[HSE06] A-La2O3, Ge_La-H_i associate, charge +1, spin 1/2, about Cs symmetry, nucleus: La with 7 O at 2.33 to 2.75 Å and 1 H at 2.88 Å, 4.03 Å from the atom with the most spin, mean of 2 alike (remark: this charge is never the stable one; the isotropic part lacks core polarization): principal ¹³⁹La hyperfine value (smallest in size) = 12.2 MHz, principal ¹³⁹La hyperfine value (middle in size) = 12.7 MHz, principal ¹³⁹La hyperfine value (largest in size) = 16.6 MHz
[PBEsol ΔSCF on r2SCAN+rVV10 geometries] Ru(0001)-(2×2) with 0.25 ML of O in hcp sites, C atom (in C7H9Ru; bonded to 3 H and C) of the adsorbed product of the step Ru(EtCp)2 → Ru(EtCp)* + EtCp*, at a coverage of 0.99/nm² (remark: not checked against measurements; the product may have lower forms): core-level C 1s binding-energy shift (relative to C bonded to 3 H and C in gaseous Ru(EtCp)2, after adding the adsorbate-free surface's work function) = -0.16 eV
[harmonic transition-state theory on RPBE//rev-vdW-DF2] Si3H8(a) → SiH3SiHSiH3(a) + H(a) on Si-terminated NbSi2(10-12) predosed to a coverage of 6.5 Br atoms/nm², cell cross-section 1.53 nm^2 (remark: the surface itself rearranges; the layer rearranges into a higher form than its reference, and a lower one may exist; an adsorbed state may be short-lived; the barrier may be far too high, as the top wasn't joined to the reactant; getting through the layer probably has a higher barrier; no saddle, as the path falls straight to the products): log10 of the backward rate constant in s⁻¹ (300 °C, per site at unit coverages) = 3.5
[rev-vdW-DF2] the reaction Ir(EtCp)(chd)* → Ir(cyclo[CH2CHCHCHCHCH])(EtCp)* + H* on Ir(100), chd: 1,3-cyclohexadiene: C-H distance in the transition state (breaking bond) = 1.45 Å, magnitude of the transition state's imaginary frequency (rigid slab) = 759 cm-1, net Bader charge on the adsorbate in the transition state = 0.24 e, zero-point correction to the forward barrier = -0.14 eV
[LDA on r2SCAN+rVV10 geometries] vacuum-separated Hf0.5Zr0.5O2 (011) slab containing 8 cation planes and constructed from the non-centrosymmetric orthorhombic structure (space group Pca2_1), P along c, Hf and Zr ordered on alternate planes, 1 NH substituted for as many O per 37 Å² on each face (remark: not checked against measurements; includes the effect of the field from its faces' net charge; the bare film is only metastable; it may have no barrier to the lower form; only metastable): energy change from the bare film (per O replaced by NH, taking up NH3 and giving off H2O, negative if favorable) = 0.960 eV
[r2SCAN+rVV10 with PBEsol's Born charges and ε∞] rock-salt MgO supercell with 4 of its 16 Mg atoms replaced by Be, one quasi-random cell, (001) film clamped to the lattice of NbN, space group P1, pseudocubic axes a ≤ b, single domain at 0 K and fixed strain (remark: not checked against measurements; the rock-salt cell is far from its ideal form; the film keeps a shear from its dopants' order; r2SCAN+rVV10 missed a lab check of how strain shifts anatase's soft mode; r2SCAN+rVV10 misses the rise in permittivity seen in real (Be,Mg)O films): polarization induced by 1 MV/cm (normal to the film, in the softer sense) = 0.61 μC/cm², energy density stored at 1 MV/cm (normal to the film, in the softer sense) = 0.31 J/cm³
[r2SCAN] amorphous multicomponent oxide with In, Ga and Zn cations in a mole ratio of 5:1:3, In atom (bonded to 5 O; to 4 O without the defect; 3.76 Å from the defect) at an O vacancy holding one H (charge -1; as H on metal; the missing O was bonded to 4 In; nearest metals In at 1.8 Å, In at 1.9 Å, In at 2.1 Å, In at 2.8 Å and Ga at 3.7 Å) (remark: such values missed their lab check, which had only other elements; a learned potential made the glass; it may ionize in a larger cell; metals trap two of the electrons, and in HSE06 such forms are almost never as stable as charge +1): quadrupole coupling C_Q of ¹¹⁵In = 199 MHz, field-gradient asymmetry η = 0.69
[r2SCAN] F on O's site in amorphous In-Ga-Zn oxide (In:Ga:Zn = 2:1:1), charge +1, as a fluoride ion, with F bonded to Ga at 2.01 Å, Ga at 2.02 Å, In at 2.28 Å (remark: a learned potential made the glass): highest harmonic wavenumber of the defect's atoms, with the host held = 386 cm-1, Bader charge of that F = -0.80 e
[r2SCAN] Si vacancy with added H near the interface of nitrided SiO2 on 4H-SiC(11-20), 2.2 Å into the 4H-SiC from interface 1 (remark: one site in one model; a broken-symmetry spin state; the same calculation in HSE06 missed its lab check): transition level above valence band of 4H-SiC (0/-1) = 1.01 eV
[RPBE] N2H4 on unpassivated, bare Ni(111), coverage 1.20 × 10¹⁴ cm⁻², molecular state: shortest bond from adsorbate N to surface Ni = 2.09 Å
[DD-PBE0 on HSE06 geometries] monoclinic ZrO2, Ag_Zr center, charge 0, spin 1/2, about C1 symmetry, nucleus: Zr with 7 O at 2.08 to 2.18 Å, 2.08 Å from the atom with the most spin (remark: a lower, rearranged state exists; the isotropic part lacks core polarization): axial ⁹¹Zr hyperfine coupling b (A∥ = a + 2b) = -0.47 MHz
[r2SCAN] AlAs (F-43m), under a constant hydrostatic pressure of 8 GPa, in tension along [100], other stresses relaxed, stress and strain counted from the hydrostatic state (remark: past the first instability in r2SCAN): distance between the Al-As neighbours that the load stretches most (at 22.5% tensile strain) = 2.491 Å, distance between the Al-As neighbours that the load stretches most (at 25% tensile strain) = 2.509 Å, distance between the Al-As neighbours that the load stretches most (at 27.5% tensile strain) = 2.527 Å, distance between the Al-As neighbours that the load stretches most (at 30% tensile strain) = 2.541 Å, distance between the Al-As neighbours that the load stretches most (at 32.5% tensile strain) = 2.552 Å, distance between the Al-As neighbours that the load stretches most (at 35% tensile strain) = 2.553 Å
[HSE06] Si2N2O (Cmc21), Fe on Si's site, net spin 4 μB at charge 0 and 5 μB at charge -1 (remark: such values missed their lab check): emission width at 0 K (electron capture at charge 0) = 0.59 eV
[r2SCAN] amorphous Ga-Zn mixed oxide with a molar Ga-to-Zn ratio of 1:1, Zn atom (bonded to 4 O; 4.00 Å from the defect) at an O vacancy (charge 0; the missing O was bonded to 2 Ga and 1 Zn; nearest metals Ga at 1.5 Å, Ga at 1.6 Å, Zn at 2.3 Å, Zn at 3.3 Å and Ga at 3.6 Å) (remark: such values missed their lab check; a learned potential made the glass): quadrupole coupling C_Q of ⁶⁷Zn = -22.1 MHz, field-gradient asymmetry η = 0.52
[r2SCAN+rVV10] noncrystalline SiO2 surface with 4.1 OH per 100 Å², etch step (*O)SiF3 + H(g) → *OH + SiF3(g) (H• breaking the last Si-O back bond, from the O side; once the site has reacted with 2 HF), before the step the site Si has bonds of 1.56, 1.57 and 1.57 (to F) and 1.60 Å (to O), of which the 1.60 Å one breaks, 1.45 nm² slab cell (remark: one patch of a glass that a learned potential made; one site of one small amorphous model; the surface is metastable, as it has a lower form): length of the new O-H bond in the product = 0.98 Å
[HSE06] zinc-blende Si0.5Ge0.5 (F-43m), Ni_Si center, an ordered alloy, charge +1, spin 1/2, about C3v symmetry, nucleus: Si with 4 Ge at 2.40 Å, 7.84 Å from the atom with the most spin, mean of 3 alike (remark: sensitive to the k-mesh; the isotropic part lacks core polarization): isotropic ²⁹Si hyperfine coupling a = -4.67 MHz, axial ²⁹Si hyperfine coupling b (A∥ = a + 2b) = -1.19 MHz
[PBEsol on rescaled r2SCAN geometries] Ti2CN (I41/amd), O trapped at a vacancy of N, O next to 6 Ti, including the vacancy's formation, O taken from H2O with release of H2, removed N referred to the pure element (remark: not checked against measurements): solution energy (without zero-point energy) = 0.81 eV, solution energy (with zero-point energy from r2SCAN) = 0.58 eV
[r2SCAN on HSE06 geometries] monoclinic HfO2, Nb_Hf center, charge 0, spin 1/2, about C1 symmetry, nucleus: O with 1 Nb at 2.04 Å and 2 Hf at 2.04 to 2.14 Å, 2.04 Å from the atom with the most spin (remark: in a test radical the isotropic part was over 25% off the all-electron value): isotropic ¹⁷O hyperfine coupling a = -0.69 MHz, axial ¹⁷O hyperfine coupling b (A∥ = a + 2b) = -3.75 MHz
[r2SCAN-D4/SMD//B3LYP-D4 with no outer waters] aqueous conversion of [WO2(C3H3O4)2(OH)]⁻ (distorted octahedral, singlet, ligand bound by 3 carboxyl O, protonated at carboxyl O ×2) to [WO2(C3H2O4)(C3H3O4)]⁻ (octahedral, singlet, ligand bound by 4 carboxyl O, protonated at carboxyl O), balanced by liquid water; ligand, in any protonation state: malonate (remark: not checked against measurements): standard Gibbs energy change at 25 °C = 2.0 kJ/mol
[PBEsol on rescaled r2SCAN geometries] hexagonal NbB2 (P6/mmm), bound O–vacancy pair, with the vacancy on the B site, (remark: not checked against measurements; the real crystal is probably full of vacancies, unlike this ideal one): log10 of the vacancies per host atom needed to trap half of the O (100 °C) = -17.0, log10 of the vacancies per host atom needed to trap half of the O (400 °C) = -9.9, log10 of the vacancies per host atom needed to trap half of the O (800 °C) = -6.6
[r2SCAN+rVV10] bixbyite-phase In2O3(111) after hydroxylation, with 3.4 OH/nm² in bridging positions, surface O atom (bonded to 3 In, and to Mg of the adsorbate; 0.4 Å below the adsorbate-free surface's top heavy atom) beside the adsorbed product of the step O-H* + MgCp2 → O-Mg(C5H5)* + CpH, at a coverage of 0.56/nm² (remark: the product may have lower forms): shortest bond length O-In = 2.14 Å, longest bond length O-In = 2.29 Å, bond length O-Mg (to the adsorbate) = 1.94 Å
[PBEsol] manganese replacing aluminum at a Σ9 (221)/[1-10] symmetrical tilt grain boundary in RuAl with the CsCl structure, GB solute coverage = 1.25 atoms nm⁻² (remark: not checked against measurements; the solute's site lies off the boundary plane): segregation energy from the same sort of site in bulk RuAl (negative if bound) (most stable site) = 0.07 eV
[HSE06 on r2SCAN+rVV10 geometries] Sc/W co-substituted Pca2₁ ZrO2 (Sc on 12.5% of cation sites, W on 6.25% of cation sites), no applied stress, Zr26Sc4W2O64 quasirandom supercell (one configuration), homogeneous reversal via polar-spacer layer interchange (remark: not checked against measurements; may be too low, as this method's own top may lie elsewhere; another path to the same state is lower): switching barrier = 12.4 meV per formula unit
[BEEF-vdW on rev-vdW-DF2 geometries] bare tetragonal SrTiO3(001), TiO2-ended, ordered monolayer of the phosphonic acid C10H6F17O3P (R-PO(OH)2 → RPO3H* + H*, R = 1H,1H,2H,2H-perfluorodecyl, H* on a surface anion), 3.3 molecules/nm², 1 per cell (remark: this kind of calculation missed its lab check; such changes were mostly too negative): change in work function on coating (the step in the vacuum level, with no band bending) = 1.04 eV
[rev-vdW-DF2] Hf(HCl)(NH2)Cl* on Hf/N-terminated HfN(100) (remark: this method missed its lab check; some starts fell apart, so it may be short-lived): formation energy (against Hf(s), HCl(g), NH3(g) and H2(g)) = -3.74 eV
[harmonic transition-state theory on rev-vdW-DF2] splitting of SiH(CH3)3* into SiH(CH3)2* and CH3* on the (110) face of molybdenum with preadsorbed silicon at 10.7 × 10¹⁴ cm⁻², cell cross-section 1.12 nm^2 (remark: this method missed its lab check on clean surfaces' barriers; may be too fast, as any rise to the separated fragments isn't counted): log10 of the forward rate constant in s⁻¹ (200 °C) = -0.9, log10 of the forward rate constant in s⁻¹ (300 °C) = 1.3, log10 of the forward rate constant in s⁻¹ (400 °C) = 2.9, log10 of the reaction probability per collision from the gas (300 °C) = -10.6
[PBEsol] uncharged 180° domain wall in an NbOI2-type monolayer of NbOF2, started between two pairs of chains, two walls per 4 cells (remark: not checked against measurements; the wall may be at a saddle, and functionals differ widely): wall energy (negative if stripes are preferred) = -0.96 meV/Å, wall width (from the steepest gradient between rows) = 3.0 Å, peak polar displacement between the walls as a share of the uniform layer's = 1.08
[HSE06] wurtzite AlN (P63mc), S on N's site next to a vacancy of Al, charge -1, spin 1/2, about C1 symmetry, nucleus: Al with 3 N at 1.86 to 1.88 Å and 1 S at 2.23 Å, 5.16 Å from the atom with the most spin (remark: rough, as it's sensitive to the k-mesh; the isotropic part lacks core polarization): isotropic ²⁷Al hyperfine coupling a = 3.14 MHz, axial ²⁷Al hyperfine coupling b (A∥ = a + 2b) = 1.53 MHz
[r2SCAN-D4//ωB97X-D3(BJ)] prereaction complex for gas-phase formation of Co(C2H5)Cl2I from CoCl2 and CH3CH2I by oxidative addition (OA), spin multiplicity 4 (remark: not checked against measurements): enthalpy at 298 K relative to the separated reactants = -68.6 kJ/mol
[RPBE] single Co adatom on Ta(110) with 0.25 ML Pd substituted into the top layer (remark: not checked against measurements; functionals disagree on its spin; the added element's arrangement is assumed): hopping diffusion barrier in the easiest direction = 0.755 eV, barrier for exchange with a surface atom = 0.830 eV
[HSE06] Al_Ga near the interface of pseudomorphic Al0.25Ga0.75N on GaN(0001), GaN (0001) Ga-face against Al0.25Ga0.75N, interface 1, 1.0 Å into GaN, site bonded to 4 N (remark: one site in one model): net spin moment (charge state 0) = 0.00 μB, length of the Al atom's shortest bond, to N (charge state 0) = 1.895 Å, intrinsic atomic orbital (IAO) charge of the Al atom (charge state 0) = 1.08 e
[HSE06 ΔSCF on r2SCAN geometries] wurtzite GaN, Sc_Ga-Sc_Ga associate, charge 0, atom: N with 2 Ga at 1.93 Å and 2 Sc at 2.05 to 2.06 Å, 2.0 Å from the defect (remark: such values missed their lab check): core-level N 1s binding-energy shift (relative to the perfect crystal) = -0.69 eV